Computed values

Bi2SrO6 (#162), based on the r2SCAN crystal structure by DD-r2SCANH with spin-orbit coupling -> calculated minimum vertical gap between the valence and conduction bands 3.87 eV
NbBr5 (#2), structure relaxed with r2SCAN+rVV10 by r2SCANh -> calculated minimum vertical gap between the valence and conduction bands 2.45 eV